Simulation summary

According to r2SCAN, a Tl-for-Ga substitution (TlGa) in LaPdGaAl (R3m) (1-in-8 replacement) has a density of states within about 0.4 eV of the Fermi level of 0.640 states/eV per atom.
According to HISS, a Li-for-Pd substitution (LiPd) (site 3 of 4) in Ti2Pd9Ge (P4/mmm) (1-in-36 replacement) has a density of states within about 0.4 eV of the Fermi level of 0.225 states/eV per atom.
At the HSE06 level, Cr3Pt3Au2 (Cmmm) (remark: not the ground state) shows a density of states within about 0.4 eV of the Fermi level of 0.377 states/eV per atom, a spin polarisation near the Fermi level of 54.87 % and a largest spin moment on one atom of 3.824 μB.
At the MS0 level, a neutral Hf vacancy in Hf4Zr2CN5 (C2/m) (36-atom cell) shows a density of states within about 0.4 eV of the Fermi level of 0.209 states/eV per atom.
At the SOGGA11 level, a Zr-for-Hf substitution (ZrHf) (10-fold site) in Hf2PtGa2 (C2/m) (1-in-12 replacement) shows a density of states within about 0.4 eV of the Fermi level of 0.599 states/eV per atom.
According to r2SCAN, Sc substituting for Al in A15 Mo3Al (Pm-3n) (1 in 8) has a density of states within about 0.4 eV of the Fermi level of 0.443 states/eV per atom.
At the optB86b-vdW level, an Ag-for-Pd substitution (AgPd) (site 1 of 2) in TiAl3-type Pd3In (1-in-24 replacement) shows a density of states within about 0.4 eV of the Fermi level of 0.494 states/eV per atom.
According to MS1, BiSb2Te4 (R-3m) (remark: doubtful) has a density of states within about 0.4 eV of the Fermi level of 0.453 states/eV per atom.